{"formula": "the aqueous cleavage of the Ga-N bond of Ga(OH)2(H2O)-NHGa(OH)2(H2O) (a cluster model of GaN) by HF2⁻ with NH4⁺", "case": "3 further explicit waters, etchant at 1 mol/L, its parts already together, a path on which the metal first binds the new group", "xc": "PBE0-D3(BJ)/SMD//B3LYP-D4", "remark": "this method missed its lab check; includes the metal's uptake of water; the metal may hold too few waters; forms with a further bridge, which can be much lower, were left out", "ΔG(separated reactants → product complex) at 25 °C [kJ mol⁻¹]": -43.3}
{"formula": "reaction Rh(chd)* → Rh(cyclo[CH2CHCHCHCHCH])* + H* on Rh(211)", "case": "chd: 1,3-cyclohexadiene", "xc": "optB88-vdW//rev-vdW-DF2", "remark": "the same calculation in rev-vdW-DF2 missed its lab check", "activation barrier relative to the adsorbed reactant [eV]": 0.41}